Calculated properties

* single Ir adatom on free-standing pristine monolayer 1H-WSe2 under 4% biaxial tensile strain, saddle-point geometry for through-sheet diffusion: r2SCAN+rVV10 energy penalty for distorting the sheet 0.90 eV